DFT results

Within rev-vdW-DF2, the band of the Si-O stretch of OH bonded to Hf and Si (one mode per cell) at the reacting site after the step Hf-O-H* + InMe3 → Hf-O-InMe2* + CH4 (earlier: HfCl4 binds at O-H and loses Cl as HCl, then H2O replaces the grafted group's Cl with OH, releasing HCl (three times)) on OH-terminated α-cristobalite SiO2(101) with 4.9 single Si-OH groups per nm² (simulation cell of 1.6 nm²) (remark: the product may have lower forms) is found to have an average length of the bonds undergoing the stretching vibration of 1.677 Å.